According to r2SCAN+rVV10, the etch step (*Si)GeCl3 → *SiCl + GeCl2(g) (GeCl2 leaving; once the site has reacted with 2 HCl) on (100) surface of Si0.5Ge0.5 in the 2×1 reconstruction with one Cl at each end of every dimer (1.22 nm² cell, at the germanium atom that initially has bonds of 2.15, 2.15 and 2.15 Å to chlorine and 2.43 Å to silicon and loses the 2.15 and 2.43 Å bonds) (remark: includes the strain of a crowded layer; its k-points omit Γ, so the gap may be too wide; one random arrangement of the alloy) has a slab valence band maximum (VBM) including surface states, relative to vacuum, before reaction of -6.34 eV and a vacuum-referenced lowest unoccupied eigenvalue of the slab prior to the step of -4.75 eV.
According to r2SCAN, aluminum substituting for ruthenium at the Σ7 (321)[-111] symmetric tilt grain boundary in CsCl-type RuAl (antisite coverage of 1 atom per 1.00 nm²) (remark: not checked against measurements) has an impurity segregation energy at the most favourable site with respect to a substitutional lattice site in bulk RuAl (negative = exothermic) of -0.47 eV.
According to ωB97X-D3(BJ), the reactant complex of the gas-phase ligand exchange Cu(iPr-amd) + TiCl4 → CuCl + Ti(iPr-amd)Cl3 (singlet; iPr-amd: N,N'-diisopropylacetamidinate) has a separation of the titanium and nitrogen atoms between which the reaction forms a bond of 3.86 angstrom and a Mayer bond index of the Ti-N bond that the reaction creates of 0.08.
At the RPBE//rev-vdW-DF2 level, Si2H6_ads → 2 SiH3_ads on Ru(0001) (initial acac coverage 2.5 nm⁻²) (1.59 nm² cell, acac: acetylacetonate) (remark: not checked against measurements; an adsorbate has partly split; an adsorbed state may be short-lived; it may split as it lands) shows a ΔEr (each adsorbed species calculated separately) of -0.16 eV.
According to ωB97M-V//ωB97X-D3(BJ), the gas-phase ion-pair formation e⁻ + CrO2(OEt)2 → CrO(OEt)2⁺ + O⁻ + e⁻ (remark: not checked against measurements; the double hybrid and the other functionals disagree) has a thermochemical reaction threshold ΔE(0 K) of 10.91 eV.
According to transition-state theory on r2SCAN+rVV10 with PBEsol's prefactor, one adsorbed Ir atom on an Pd(100) substrate (remark: this method missed its lab check on barriers; the slab's magnetism may be an artefact; the prefactor is assumed, and may be tenfold off) has a surface exchange rate per path for the adatom at 25 °C of 7900 s⁻¹, a surface exchange rate per path for the adatom at 100 °C of 410000 s⁻¹, a surface exchange rate per path for the adatom at 250 °C of 3.6e+07 s⁻¹ and a surface exchange rate per path for the adatom at 400 °C of 4.4e+08 s⁻¹.
At the HSE06 level, substitutional gold (Au_Ge) in Ge-I (lowest-energy configuration for each charge state) (remark: the spin is unsure) shows a relaxation volume ΔV_rel of the +1 charge state, Fermi energy at the valence band edge of 3.8 Å³, an Ω_rel for q = +1 with EF at the conduction-band minimum of 11.9 Å³, a min. slope of formation energy vs. (001) biaxial tensile strain across orientational variants of the defect, q = +1, EF = VBM of -93 meV/%, an upper bound over defect orientations of the formation energy change per unit tensile biaxial strain in the (001) plane, charge +1, Fermi level at VBM of 119 meV/%, a dE_f/dε for uniaxial stress ∥ [110] (ε > 0 in tension, q = +1, EF = E_VBM, min. over orientations) of -46 meV/% and a max ∂E_form/∂ε for [110] uniaxial stress, tension positive, maximum taken over orientations, charge state q = +1, εF = VBM of 58 meV/%.
According to r2SCAN, interstitially incorporated Ta in amorphous Ni60Nb40 (relaxed from the largest voids, site-averaged) (remark: a learned potential made the glass) has a Bader charge of Ta at the transition state of the easiest hop of 0.59 e, a Bader volume of Ta at the saddle point of the lowest-barrier hop of 15.9 Å³, a μ(Ta) at the saddle point, lowest-barrier hop of 0 μ_B and a dNN(Ta) at the saddle point of the lowest-barrier hop of 2.38 angstrom.
According to PBEsol, cubic TaC (#225) (sheared along [110] on (001), cell otherwise free to relax) (remark: not checked against measurements; in r2SCAN an instability sets in before the peak) has an engineering shear strain at peak shear stress of 26.6 %.
At the r2SCAN level, an O atom (bonded to 2 In and 1 Zn; 3.79 Å from the defect) at interstitial H (charge +1; as a hydroxyl; nearest metals Ga at 2.5 Å, In at 2.6 Å, In at 2.6 Å, In at 2.9 Å and In at 3.1 Å) in amorphous oxide with a metal composition of In:Ga:Zn = 5:1:3 (remark: such values missed their lab check; a learned potential made the glass) shows a nuclear quadrupole coupling constant C_Q of ¹⁷O of 3.46 MHz and an electric field gradient asymmetry parameter of 0.57.
According to r2SCAN, a Zn atom (bonded to 4 O; 3.46 Å from the defect) at an O vacancy holding one H (charge +1; as H on metal; the missing O was bonded to 1 In, 1 Ga and 1 Zn; nearest metals Ga at 1.8 Å, Zn at 2.3 Å, In at 2.6 Å, Ga at 3.2 Å and Zn at 3.3 Å) in amorphous oxide with a metal composition of In:Ga:Zn = 1:2:1 (remark: not checked against measurements; a learned potential made the glass; without the cell's charged background, about 0.2 eV higher per unit of positive charge; with the core hole its sign may differ) has an initial-state ΔBE(Zn 1s) vs. the Zn mean in the defect-free film of -0.27 eV and an initial-state contribution to the Zn 1s binding energy shift, referenced to the same atom with no defect present of -0.10 eV.
At the r2SCAN level, an O atom (bonded to 1 Ga and 2 Zn; 3.13 Å from the defect) at interstitial H (charge -1; as H on metal; nearest metals Zn at 1.6 Å, Zn at 1.7 Å, Zn at 2.8 Å, Zn at 3.1 Å and Zn at 3.2 Å) in amorphous gallium zinc oxide with an atomic Ga:Zn ratio of 1:5 (remark: such values missed their lab check; a learned potential made the glass; usually not the lowest form at this charge; includes a lasting rearrangement of the glass; the sign means little, as η is near 1) shows a nuclear quadrupole coupling constant C_Q of ¹⁷O of 4.61 MHz and an electric field gradient asymmetry parameter of 0.94.
According to HISS, an O monovacancy near the interface of Al2O3-capped, As-terminated GaAs(001) (2.2 Å into amorphous Al2O3 from interface 1, the upper As-terminated GaAs(001) face against Al2O3, site bonded to 4 Al) (remark: one site in one model; a nearby site is lower; a lower state of another sort isn't counted; includes a wider rearrangement of the stack; not converged with the cell's size; a lower structure may be missing; the same calculation in HSE06 missed its lab check) has a defect transition level (+2/0) above EV of GaAs of 0.41 eV.
According to r2SCAN on HSE06 geometries, the calcium-indium pair (Ca_Ga–In_Ga) in wurtzite GaN (#186) (charge 0, spin 1/2, about C1 symmetry, nucleus: Ga with 4 N at 1.93 to 1.96 Å, 1.96 Å from the atom with the most spin) has a ⁶⁹Ga nuclear quadrupole coupling eQV_zz/h of 18.1 MHz and a local spin population from Voronoi analysis of -0.008 electrons.
According to optB88-vdW//rev-vdW-DF2, the reaction cyclo[CH(SiCl)CHCHCHCH]* → cyclo[CH(Si)CHCHCHCH]* + Cl* on Sc/Si-terminated ScSi(010) (axes c < a < b) (remark: not checked against measurements) has a ΔEr (each adsorbed species calculated separately) of -1.96 eV.
At the PBE0-D3(BJ)/SMD//B3LYP-D4 level, the HF-mediated aqueous cleavage, with H3O⁺, of the Si-Si bond of SiF2-Si on a cage edge, in a ten-atom silicon cluster model capped with H mimicking a (100) face (3 extra explicit H2O, [preassociated etchant] = 1 M, associative alternative to the lowest-energy path found) (remark: this method missed its lab check) shows an overall free-energy barrier ΔG‡ (25 °C, largest climb from the reactants or any earlier minimum) of 105.2 kJ mol⁻¹.
At the LDA level, polar orthorhombic (Pca21) Hf0.75Zr0.25O2 with Mg on 3.12% of the cation sites and compensating vacancies on 1.56% of the O sites (stress-free, one quasi-random Hf23Zr8MgO63 cell) (remark: not checked against measurements) shows a Hill-averaged bulk modulus of 228 GPa and an arithmetic mean of the Voigt and Reuss shear moduli of 110 GPa.
According to PBE0-D3(BJ)//ωB97X-D3(BJ), the pre-reaction adduct of CoCl2 and N2O on the gas-phase oxygen-transfer pathway to CoOCl2 + N2 (on the quartet potential energy surface) (remark: not checked against measurements) has a ΔH_298 with respect to the isolated reactants of -24.5 kJ mol⁻¹.
According to DD-PBE0 on HSE06 geometries, the titanium-vacancy pair (Ti_Mg–Vac_Mg) in rock-salt MgO (charge -2, spin 1, about C2v symmetry, nucleus: O with 5 Mg at 2.02 to 2.11 Å and 1 Ti at 2.20 Å, 2.2 Å from the atom with the most spin, mean of 2 alike) has an a_iso(¹⁷O) of 0.98 MHz, a uniaxial hyperfine constant b of the oxygen-17 nucleus (A∥ = a + 2b) of 1.63 MHz, a ¹⁷O nuclear quadrupole coupling e²Qq/h of -0.28 MHz and a local spin population from Voronoi analysis of 0.055 electrons.
According to LAK ΔSCF on r2SCAN geometries, a Zn atom (with a share of the trapped electrons; neighbours O at 1.94, 2.02 and 2.04 Å; nearest metal Zn at 2.69 Å; 1.44 Å from the defect) at an O vacancy with one H 3.0 Å away (charge -1; as H on metal; the missing O was bonded to 1 In and 3 Zn; the metals nearest to the vacant site are Zn at 1.4 Å, Zn at 1.5 Å, In at 2.1 Å, Zn at 2.5 Å and Zn at 3.2 Å) in amorphous In-Zn oxide (In:Zn = 1:3) (remark: not checked against measurements; a learned potential made the glass; it may ionize in a larger cell; metals trap two of the electrons, and in HSE06 such forms are almost never as stable as charge +1; without the cell's charged background, about 0.2 eV higher per unit of positive charge) has a ΔBE(Zn 2p) relative to the Zn mean in the defect-free film of -0.12 eV.
According to optB88-vdW on rev-vdW-DF2 geometries, an ordered monolayer of the carboxylic acid C12H24O3 (R-COOH → RCOO* + H*, R = 11-hydroxyundecyl, H* on a surface anion) on bare wurtzite ZnO(10-10) (2.98 molecules per nm², 1 per cell) (remark: not checked against measurements) has a reaction energy per molecule relative to the uncoated surface and gas-phase molecules (negative = favorable) of -3.71 eV.
According to HSE06, the calcium-chlorine pair (Ca_Zr–Cl_O) in monoclinic ZrO2 (lowest-energy configuration for each charge state) (remark: not checked against measurements) has a relaxation volume ΔV_rel of the -2 charge state, Fermi energy at the valence band edge of 12.9 Å³ and an Ω_rel for q = -2 with EF at the conduction-band minimum of 14.1 Å³.
According to r2SCAN+rVV10//rev-vdW-DF2, SiH3Cl* dissociation to SiH2Cl* + H* on the (112) face of Si-terminated tetragonal MoSi2 carrying 1.8 C6H6 per nm² (1.65 nm² surface supercell) (remark: the same calculation in rev-vdW-DF2 missed its lab check on clean surfaces' barriers; DFT didn't follow the whole path; the clean surface's cell may differ in width) has a change in apparent activation energy relative to the clean surface, both measured from the gas phase of -0.03 eV.
At the HSE06-D3(BJ)//r2SCAN+rVV10 with a ωB97M-V cluster correction level, the reaction O-H* + SiF4 → O-SiF3* + HF (first ligand exchange) on hydroxylated α-cristobalite SiO2(101) (single silanols, 4.9 OH/nm²) (1.63 nm² surface cell) (remark: r2SCAN+rVV10 missed its lab check on barriers) shows a forward barrier from the adsorbed state of 0.88 eV, a ΔETS (vs. separated reactants) of 0.54 eV, a reverse barrier from the adsorbed products of 0.88 eV and a largest energy rise from any state to any later state along the reaction coordinate, including product desorption of 0.88 eV.